Computed values

- hexagonal FeGe (space group P6/mmm): r2SCAN peak center of the strongest Raman line 170 cm-1
- Ca₂GeS₄ (space group Pnma), temperature: 600 K: r²SCAN+rVV10 κ_lat (a axis) 1.4 W m⁻¹ K⁻¹, phonon thermal conductivity along b 2.0 W m⁻¹ K⁻¹, c-axis lattice thermal conductivity 2.5 W m⁻¹ K⁻¹
- BaAlSiH (space group P3m1): r2SCAN (remark: signs depend on the cell's orientation) 33 component of the linear electro-optic tensor r -8.47 pm/V, 51 component of the linear electro-optic tensor r -0.72 pm/V, 22 component of the linear electro-optic tensor r 0.47 pm/V, 13 component of the linear electro-optic tensor r 0.01 pm/V
- AgSeF₆ (space group Fm3̄m): r2SCAN average on-site force constant of Ag 114 N/m, average on-site force constant of Se 489 N/m, average on-site force constant of F 70 N/m